Computed values

formula & symmetry & system & method & result \\
\hline
TaMoS$_{3}$Se & No. 156 & - & SG4 & N(E) within ~0.4 eV of E$_{F}$ 0.351 states/eV per atom \\
Zr$_{3}$Ti$_{2}$Pt$_{3}$ & No. 193 & - & DFT-HSE06 & N(E) within ~0.4 eV of E$_{F}$ 0.638 states/eV per atom \\
Ti$_{2}$Mo$_{5}$CrN$_{8}$ & No. 156 & - & DFT (LDA) & N(E) within ~0.4 eV of E$_{F}$ 0.542 states/eV per atom; spin polarization P close to the Fermi level 0.94 %; maximum spin magnetic moment on a single atom 0.081 Bohr magnetons \\
AgCu5P & P4/mmm & neutral Ag vacancy, 28-atom cell & GAM & N(E) within ~0.4 eV of E$_{F}$ 0.330 states/eV per atom \\